Simulation summary

We ran r2SCAN on HSE06 geometries on an interstitial nitrogen atom in beta-Ga₂O₃ (C2/m, monoclinic) (charge +1, spin 1, about Cs symmetry, nucleus: N with 1 O at 1.22 Å and 2 Ga at 2.04 to 2.05 Å, part of the defect and with the most spin) and found that its quadrupolar coupling constant C_Q for nitrogen-14 is 1.89 MHz and its net spin within the atom's Voronoi cell is 1.050 electrons.
When a vacancy of Ga next to interstitial H in wurtzite GaN (P63mc) (charge -1, spin 1/2, about C1 symmetry, nucleus: N with 3 Ga at 1.93 to 1.94 Å, with the most spin) is calculated with r2SCAN on HSE06 geometries, the quadrupolar coupling constant C_Q for nitrogen-14 is 3.63 MHz and the net spin within the atom's Voronoi cell is 0.770 electrons.
We ran r2SCAN on HSE06 geometries on nitrogen-site arsenic in AlN (charge +1, spin 1/2, about C3v symmetry, nucleus: N with 4 Al at 1.88 to 1.91 Å, 3.19 Å from the atom with the most spin, mean of 3 alike) and found that its quadrupolar coupling constant C_Q for nitrogen-14 is 0.27 MHz and its net spin within the atom's Voronoi cell is 0.046 electrons.
We ran r2SCAN on HSE06 geometries on silicon-site chromium in beta-N₄Si₃ (charge -2, spin 2, about Cs symmetry, nucleus: N with 2 Si at 1.65 to 1.66 Å and 1 Cr at 1.94 Å, 1.94 Å from the atom with the most spin) (remark: the sign means little, as η is near 1) and found that its quadrupolar coupling constant C_Q for nitrogen-14 is 1.27 MHz.
We ran r2SCAN on HSE06 geometries on a complex of a vacancy on the nitrogen sublattice and an interstitial hydrogen atom in sinoite (N₂OSi₂) (charge +1, spin 1/2, about C1 symmetry, nucleus: N with 3 Si at 1.69 to 1.74 Å, 1.69 Å from the atom with the most spin) (remark: this charge is never the stable one) and found that its quadrupolar coupling constant C_Q for nitrogen-14 is -1.66 MHz and its net spin within the atom's Voronoi cell is 0.085 electrons.
We ran r2SCAN on HSE06 geometries on a vacancy on the boron sublattice in hexagonal BN (at the measured lattice, charge -2, spin 1/2, about Cs symmetry, nucleus: N with 2 B at 1.39 to 1.40 Å, with the most spin, mean of 2 alike) (remark: the sign means little, as η is near 1) and found that its quadrupolar coupling constant C_Q for nitrogen-14 is -0.77 MHz.
When N on O's site in anatase TiO2 (I41/amd) (charge +2, spin 1/2, about Cs symmetry, nucleus: N with 1 O at 1.37 Å and 3 Ti at 1.97 to 2.69 Å, part of the defect and with the most spin) is calculated with r2SCAN on HSE06 geometries (remark: this charge is never the stable one; the sign means little, as η is near 1), the quadrupolar coupling constant C_Q for nitrogen-14 is -4.86 MHz.
When a complex of carbon-site boron and carbon-site nitrogen in 4H-CSi (4H polytype, charge +1, spin 1/2, on the hexagonal site of C and the quasi-cubic site of C, about C1 symmetry, nucleus: N with 4 Si at 1.89 to 1.91 Å, part of the defect, 3.09 Å from the atom with the most spin) is calculated with r2SCAN on HSE06 geometries, the quadrupolar coupling constant C_Q for nitrogen-14 is -0.31 MHz and the net spin within the atom's Voronoi cell is 0.004 electrons.